DFT results

Formula & Case & Theory & Remark & Result \\
\hline
am-InGaZnO$_4$ & O atom (neighbours Ga at 1.92 Å (which has 4 O), In at 2.12 Å (5 O), Zn at 2.19 Å (4 O), In at 2.29 Å (4 O); 2.54 Å from the defect) at an O vacancy holding one H (charge -1; as H on metal; the missing O was bonded to 3 In and 1 Zn; nearest metals In at 1.7 Å, Zn at 1.7 Å, In at 2.1 Å, In at 2.5 Å and Ga at 3.6 Å) & r2SCAN & such values missed their lab check; a learned potential made the glass; it may ionize in a larger cell; metals trap two of the electrons, and in HSE06 such forms are almost never as stable as charge +1 & oxygen-17 quadrupolar coupling C_Q 2.95 MHz; asymmetry parameter of the nuclear quadrupole interaction 0.58 \\
amorphous gallium zinc oxide with an atomic Ga:Zn ratio of 1:5 & O atom (bonded to 1 Ga and 2 Zn at 1.83 to 1.96 Å), defect-free, melt-quenched sample 4 & HSE06 on r2SCAN geometries & such values missed their lab check; a learned potential made the glass & oxygen-17 quadrupolar coupling C_Q 4.95 MHz \\
amorphous In-Ga-Zn oxide (In:Ga:Zn = 3:1:2) & O atom (bonded to 4 In; 2.52 Å from the defect) at an O vacancy holding one H (charge -1; as H on metal; the missing O was bonded to 3 In and 1 Ga; nearest metals In at 2.0 Å, Ga at 2.1 Å, In at 2.2 Å, In at 2.2 Å and Zn at 3.3 Å) & HSE06 on r2SCAN geometries & such values missed their lab check; a learned potential made the glass; it may ionize in a larger cell; metals trap two of the electrons, and in HSE06 such forms are almost never as stable as charge +1 & oxygen-17 quadrupolar coupling C_Q 4.83 MHz \\
amorphous indium gallium oxide with an atomic In:Ga ratio of 1:5 & O atom (bonded to 1 In and 2 Ga; 3.04 Å from the defect) at interstitial H (charge +1; as a hydroxyl; nearest metals Ga at 2.4 Å, Ga at 2.5 Å, Ga at 2.7 Å, Ga at 2.7 Å and In at 3.5 Å) & LAK on r2SCAN geometries & such values missed their lab check; a learned potential made the glass; includes a lasting rearrangement of the glass & oxygen-17 quadrupolar coupling C_Q 4.01 MHz \\
amorphous indium zinc oxide with an atomic In:Zn ratio of 5:1 & O atom (bonded to 3 In and 1 Zn; 2.76 Å from the defect) at an O vacancy (charge +2; the missing O was bonded to 3 In; nearest metals In at 2.2 Å, In at 2.4 Å, In at 2.7 Å, Zn at 2.9 Å and In at 3.4 Å) & LAK on r2SCAN geometries & such values missed their lab check; a learned potential made the glass & oxygen-17 quadrupolar coupling C_Q 2.65 MHz \\
a-InGaZnO (In:Ga:Zn = 1:2:1) & O atom (bonded to 1 In and 2 Ga; 2.77 Å from the defect) at interstitial H (charge +1; as a hydroxyl; nearest metals Ga at 2.4 Å, Ga at 2.4 Å, Zn at 2.6 Å, Zn at 2.7 Å and In at 2.8 Å) & LAK on r2SCAN geometries & such values missed their lab check; a learned potential made the glass & oxygen-17 quadrupolar coupling C_Q 4.26 MHz \\
a-InGaZnO (In:Ga:Zn = 2:3:1) & O atom (bonded to 1 In and 2 Ga; 3.53 Å from the defect) at interstitial H (charge -1; as H on metal; nearest metals In at 1.8 Å, In at 2.1 Å, Ga at 2.7 Å, Ga at 2.8 Å and In at 3.2 Å) & HSE06 on r2SCAN geometries & such values missed their lab check; a learned potential made the glass; the structure isn't a minimum in HSE06; usually not the lowest form at this charge; includes a lasting rearrangement of the glass & oxygen-17 quadrupolar coupling C_Q 6.20 MHz \\
a-InGaZnO (In:Ga:Zn = 10:1:1) & O atom (bonded to 4 In; 3.75 Å from the defect) at an O vacancy holding one H (charge -1; as H on metal; the missing O was bonded to 4 In; nearest metals In at 1.7 Å, In at 1.9 Å, In at 2.6 Å, In at 2.6 Å and In at 4.0 Å) & LAK on r2SCAN geometries & such values missed their lab check; a learned potential made the glass; it may ionize in a larger cell; metals trap two of the electrons, and in HSE06 such forms are almost never as stable as charge +1 & oxygen-17 quadrupolar coupling C_Q -2.99 MHz \\
amorphous indium gallium oxide with an atomic In:Ga ratio of 1:2 & O atom (bonded to 2 In and 1 Ga at 2.00 to 2.10 Å), defect-free, melt-quenched sample 6 & r2SCAN & such values missed their lab check; a learned potential made the glass & oxygen-17 quadrupolar coupling C_Q -3.71 MHz; asymmetry parameter of the nuclear quadrupole interaction 0.60 \\
amorphous Ga-Zn oxide (Ga:Zn = 2:1) & O atom (bonded to 1 Ga and 2 Zn; 2.73 Å from the defect) at an O vacancy with two H 3.4 and 5.8 Å away (charge +2; as one H on metal and a hydroxyl; the missing O was bonded to 2 Ga and 1 Zn; the metals nearest to the vacant site are Ga at 1.7 Å, Ga at 2.0 Å, Zn at 2.2 Å, Ga at 3.3 Å and Zn at 3.4 Å) & HSE06 on r2SCAN geometries & such values missed their lab check; a learned potential made the glass; includes a lasting rearrangement of the glass & oxygen-17 quadrupolar coupling C_Q 5.40 MHz \\
a-InGaZnO (In:Ga:Zn = 1:1:4) & O atom (bonded to 4 Zn; 3.55 Å from the defect) at an O vacancy (charge +2; the missing O was bonded to 1 Ga and 2 Zn; nearest metals Zn at 2.1 Å, Zn at 2.3 Å, Ga at 2.9 Å, Zn at 3.1 Å and Zn at 3.2 Å) & HSE06 on r2SCAN geometries & such values missed their lab check; a learned potential made the glass & oxygen-17 quadrupolar coupling C_Q 1.20 MHz \\
amorphous In-Ga-Zn oxide (In:Ga:Zn = 1:3:6) & O atom (bonded to 1 In, 1 Ga and 2 Zn; 2.98 Å from the defect) at an O vacancy with one H 2.5 Å away (charge -1; as H on metal; the missing O was bonded to 1 Ga and 2 Zn; the metals nearest to the vacant site are Zn at 1.3 Å, Ga at 1.7 Å, Ga at 2.8 Å, Zn at 2.9 Å and Zn at 3.4 Å) & r2SCAN & such values missed their lab check; a learned potential made the glass; metals trap two of the electrons, and in HSE06 such forms are almost never as stable as charge +1 & oxygen-17 quadrupolar coupling C_Q 1.71 MHz; asymmetry parameter of the nuclear quadrupole interaction 0.78 \\